Computed values

[rev-vdW-DF2] 6-atom iridium nucleus on the clean monoclinic ZrO2(-111) surface, lowest form found, unreacted with the surface (remark: the same calculation in r2SCAN+rVV10 missed its lab check): energy per atom above the bulk-metal reference = 2.36 eV, Eb/n relative to isolated gas-phase atoms (positive = bound) = 5.35 eV
[r2SCAN+rVV10] a 4-atom Pd cluster on bare CoSi2(111), ending in a Si-Co-Si trilayer, lowest form found, unreacted with the surface (remark: this method missed its lab check; this method wrongly makes the bulk metal magnetic): energy per atom above the bulk-metal reference = -0.52 eV
[r2SCAN+rVV10] a 4-atom Mg cluster on bare tetragonal W2N(001), of the β-Mo2N type, lowest form found, unreacted with the surface (remark: this method missed its lab check; a larger cell may hold a lower, longer shape; the slab's magnetism may be an artefact; the surface is metastable, as it has a lower form): energy per atom above the bulk-metal reference = -0.72 eV, Eb/n relative to isolated gas-phase atoms (positive = bound) = 2.54 eV, energy cost of dividing into two surface-bound clusters with 2 and 2 atoms = 0.81 eV
[r2SCAN+rVV10] a 2-atom Mg cluster on bare β-Si3N4(0001), lowest form found, unreacted with the surface (remark: this method missed its lab check; the surface is metastable, as it has a lower form): energy per atom above the bulk-metal reference = -1.69 eV, Eb/n relative to isolated gas-phase atoms (positive = bound) = 3.51 eV
[RPBE] Pd_4 cluster on the clean RuO2(110) surface, lowest form found, unreacted with the surface (remark: the same calculation in r2SCAN+rVV10 missed its lab check; the slab's magnetism may be an artefact; this method wrongly makes the bulk metal magnetic): energy per atom above the bulk-metal reference = 0.96 eV
[r2SCAN+rVV10] a 3-atom Re cluster on monolayer 1T-SnS2, lowest form found, including any reaction with the surface (remark: this method missed its lab check; it reacts with the surface, and a lower structure may well be missing): energy per atom above the bulk-metal reference = 1.56 eV, Eb/n relative to isolated gas-phase atoms (positive = bound) = 6.40 eV
[r2SCAN+rVV10] Pd_4 cluster on the clean ZrN(100) surface, lowest form found, unreacted with the surface (remark: this method missed its lab check; the program warned about an electronic state; this method wrongly makes the bulk metal magnetic): energy per atom above the bulk-metal reference = 0.55 eV
[r2SCAN+rVV10] a 5-atom Co cluster on α-cristobalite SiO2(101) with 4.9 NH2 per nm², lowest form found, unreacted with the surface (remark: this method missed its lab check; may include a change of the surface itself; the surface is metastable, as it has a lower form; the reference is hcp Co, though this method puts fcc lower): energy per atom above the bulk-metal reference = 2.33 eV
[rev-vdW-DF2] 6-atom Nb cluster on clean Si(100), p(2×2) asymmetric-dimer reconstruction, lowest form found, unreacted with the surface (remark: the same calculation in r2SCAN+rVV10 missed its lab check; an atom lies within the surface; rests on an intact structure that is metastable against reacting with the surface; the flat form isn't level): energy per atom above the bulk-metal reference = 0.66 eV, energy cost of dividing into two surface-bound clusters with 4 and 2 atoms = 1.36 eV, energy cost of dividing into two surface-bound clusters with 3 and 3 atoms = 1.52 eV
[rev-vdW-DF2] 2-atom tungsten nucleus on the clean monoclinic WO3(001) surface, lowest form found, unreacted with the surface (remark: the same calculation in r2SCAN+rVV10 missed its lab check; an atom lies within the surface; rests on an intact structure that is metastable against reacting with the surface): energy per atom above the bulk-metal reference = 2.21 eV, Eb/n relative to isolated gas-phase atoms (positive = bound) = 6.52 eV